{"compound": "MeOH adsorbed on Co(0001), with a full layer of H in fcc hollows", "system": "coverage 1.19 per nm², intact", "method": "rev-vdW-DF2", "remark": "not checked against measurements", "adsorbate binding energy Eb (more negative = stronger binding) [eV]": -0.22}
{"compound": "AlCl3 adsorbed on the clean β-Si3N4(0001) surface", "system": "undissociated, 0.67 molecules/nm²", "method": "r²SCAN+rVV10 in VASP", "remark": "not checked against measurements; counts from the monomer, though the vapour can be largely dimers; the surface is metastable, as it has a lower form; at best metastable, as a reacted form is lower in r2SCAN+rVV10", "adsorbate binding energy Eb (more negative = stronger binding) [eV]": -4.25}
{"compound": "SiH3(NiPr2) adsorbed on bare NiAl(110)", "system": "coverage 1.08 per nm², intact", "method": "vdW-DF2", "remark": "the same calculation in r2SCAN+rVV10 missed its lab check; partly dissociated, with a bond stretched by over 18%", "adsorbate binding energy Eb (more negative = stronger binding) [eV]": -0.12}
{"compound": "Ru(EtCp)2 adsorbed on a free monolayer of MoS2", "system": "coverage 0.72 per nm², intact", "method": "r²SCAN+rVV10 in VASP", "remark": "not checked against measurements", "adsorbate binding energy Eb (more negative = stronger binding) [eV]": -0.73}
{"compound": "HexSH adsorbed on Mo(110), with half a layer of O in threefold hollows (2×1)", "system": "undissociated, 0.89 molecules/nm²", "method": "r²SCAN+rVV10", "remark": "not checked against measurements; at best metastable, as a reacted form is lower in r2SCAN+rVV10", "adsorbate binding energy Eb (more negative = stronger binding) [eV]": -1.63}
{"compound": "RuO4 adsorbed on the Ru(0001) surface precovered with 11.8 × 10^14 H atoms/cm²", "system": "supercell area of 1.02 nm²", "method": "r²SCAN+rVV10//rev-vdW-DF2", "remark": "the same calculation in rev-vdW-DF2 missed its lab check on clean surfaces; it may split as it lands", "adsorption energy ΔE_ads (exothermic negative) [eV]": -4.12}
{"compound": "SnCl4 adsorbed on Cl-terminated Si(100)-(2×1) with one Cl per dimer atom", "system": "undissociated, 0.85 molecules/nm²", "method": "HSE06-D3//r²SCAN+rVV10", "remark": "not checked against measurements", "adsorbate binding energy Eb (more negative = stronger binding) [eV]": -0.42}
{"compound": "acetic acid adsorbed on bare C54-TiSi2(001)", "system": "coverage 0.64 per nm², intact", "method": "rev-vdW-DF2", "remark": "not checked against measurements; the thin slab distorts; the surface is metastable, as it has a lower form", "adsorbate binding energy Eb (more negative = stronger binding) [eV]": -2.07}
{"compound": "SiH4 adsorbed on bare WC(0001), ending in W", "system": "coverage 1.14 per nm², intact", "method": "vdW-DF2", "remark": "the same calculation in r2SCAN+rVV10 missed its lab check; at best metastable, as a reacted form is lower in r2SCAN+rVV10", "adsorbate binding energy Eb (more negative = stronger binding) [eV]": -1.55}
{"compound": "CHF3 adsorbed on TiN(111) with a full monolayer of NH at the next N lattice sites", "system": "undissociated, 1.08 molecules/nm²", "method": "r²SCAN+rVV10", "remark": "not checked against measurements; an idealized termination", "adsorbate binding energy Eb (more negative = stronger binding) [eV]": -0.32}
{"compound": "RuCp2 adsorbate on the bare Pd(111) surface", "system": "undissociated, 0.95 molecules/nm²", "method": "r²SCAN+rVV10", "remark": "this method missed its lab check", "adsorbate binding energy Eb (more negative = stronger binding) [eV]": -1.27}
{"compound": "NO adsorbed on Si-terminated ZrSi2(021) (axes c < a < b)", "method": "RPBE//rev-vdW-DF2", "remark": "the same calculation in rev-vdW-DF2 missed its lab check; the surface itself rearranges", "adsorption energy ΔE_ads (exothermic negative) [eV]": -1.94, "reaction energy to form it from the gases NH3, H2O and H2 [eV]": 2.15}
{"compound": "GaMe3 adsorbed on amorphous Al2O3 with 7.2 OH per nm²", "system": "coverage 0.90 per nm², intact", "method": "rev-vdW-DF2//r²SCAN+rVV10", "remark": "not checked against measurements; one small patch, and a learned potential made the glass; the surface is metastable, as it has a lower form; a bond of the surface opens", "adsorbate binding energy Eb (more negative = stronger binding) [eV]": -1.08}
{"compound": "Mo(CO)6 adsorbed on α-cristobalite SiO2(101) with 4.9 single silanols per nm²", "system": "coverage 0.61 per nm², intact", "method": "ωB97M-V//r²SCAN+rVV10", "remark": "the same calculation in r2SCAN+rVV10 missed its lab check", "adsorbate binding energy Eb (more negative = stronger binding) [eV]": -0.58}
{"compound": "Si(nPr)(OMe)3 adsorbed on hydroxylated anatase TiO2(001), with 4.7 terminal OH per nm²", "system": "undissociated, 0.78 molecules/nm²", "method": "RPBE-D3//r²SCAN+rVV10", "remark": "not checked against measurements; the real surface's reconstruction is left out", "adsorbate binding energy Eb (more negative = stronger binding) [eV]": -1.11}
{"compound": "H2S adsorbed on bare GaSb(110)", "system": "coverage 0.63 per nm², intact", "method": "rev-vdW-DF2//r²SCAN+rVV10", "remark": "the same calculation in r2SCAN+rVV10 missed its lab check", "adsorbate binding energy Eb (more negative = stronger binding) [eV]": -0.67}